Simulation summary

compound; space group; case; method; remark; result
Cu3Mo2O9; P-1; Cr on the Mo site (site 2 of 2), site fraction 1/4; r²SCAN+rVV10; -; "net spin magnetization integrated over the cell 6 μB; highest spin moment of any atom 0.701 μB"
NaLiTe(1 0 0) surface; P4/nmm; 6.7 Å thick layer; rMS-RPBEl; -; valence band maximum below the vacuum level 4.55 eV
Nb4AuSiC2; P-6m2; -; DFT (PBEsol); -; frequency of the lowest Γ-point optical mode (negative values denote imaginary frequencies) 81.72 cm^-1
BeZnSe2(1 1 0) surface; Pmn2_1; 10.2 Å thick layer; hybrid DFT (HSE06); -; "mean nearest-neighbour (NN) spacing 2.227 Å; slab thickness between the outermost nuclei 9.339 Å; smallest interatomic separation 2.029 Å"
YNbSi(1 0 0) surface; P4/nmm; 5.9 Å thick layer; DFT (PBEsol); -; near-Fermi-level density of states (DOS, window half-width ≈ 0.2 eV) 1.199 states/eV per atom
Mo4Ni3; Cmmm; Cr on the Mo site (15-fold site), site fraction 1/16; DFT (r2SCAN); doubtful: the cells may be in different spin or electronic states, so their differences needn't come from the stated change; near-Fermi-level density of states (DOS, window half-width ≈ 0.4 eV) 0.938 states/eV per atom
Mn5Rh; P-62m; -; DFT (PBEsol); -; volume 10.9 A^3/atom
V11Cr; Cmmm; (010) surface, 18.8 Å film; SOGGA; doubtful: it includes the strain energy of another functional's geometry; specific surface energy 2.83 J m-2
MgZrAg; P4/nmm; (100) surface, 11.5 Å film; DFT (PBEsol); -; vacuum work function 3.58 eV
CaMgAu2(11-20) surface; R-3m; 9.3 Å thick layer; BLYP; doubtful: it includes the strain energy of another functional's geometry; specific surface energy 0.73 J m-2
Sb4SSeTe4; -; ultrathin sheet; DFT (PBEsol); doubtful; electron affinity (EA) 4.09 eV
Sc5HfZn6(0 1 0) surface; Cmmm; 7.0 Å thick layer; DFT (r2SCAN); -; "mean nearest-neighbour (NN) spacing 2.833 Å; slab thickness between the outermost nuclei 4.838 Å; smallest interatomic separation 2.801 Å"